Compound & Symmetry & Functional & Remark & Total magnetic moment per atom [μB/atom] \\
\hline
B$_{8}$CoV & P2$_{1}$2$_{1}$2 & r2SCAN & - & 0.00 \\
CdPt$_{4}$Th$_{5}$ & P4/mbm & r2SCAN & - & 0.00 \\
MgTe & F-43m & HSE06+D3 & - & 0.00 \\
NbO$_{5}$V & Cm & r2SCAN & - & 0.00 \\
O$_{5}$TiW & P2$_{1}$/c & r2SCAN+rVV10 & - & 0.00 \\
double perovskite LaMgNaO$_{6}$W & P2$_{1}$ & r2SCAN & - & 0.00 \\
Pt9Si & P4/nmm & r2SCAN & - & 0.00 \\
Bi$_{2}$NiO$_{5}$ & Pna2$_{1}$ & r2SCAN+U+rVV10 & - & 0.00 \\
Mo$_{3}$O$_{10}$Pa & P6mm & r2SCAN+U & - & 0.21 \\
RbF & Cmcm & r2SCAN & - & 0.00 \\
AlHf3N5 & Cm & r2SCAN & - & 0.00 \\
GeO$_{5}$Zn$_{3}$ & Cc & r2SCAN & - & 0.00 \\
Ba2CuSe3 & P4/nmm & HSE06 & - & 0.00 \\
MgGa2SiAs4 & I-4 & r2SCAN+rVV10 & - & 0.00 \\
Hf$_{2}$NiO$_{6}$ & I4/mmm & r2SCAN+U & the magnetic order is undecided & 0.23 \\
PtGaSi2 & P-1 & r2SCAN & - & 0.00 \\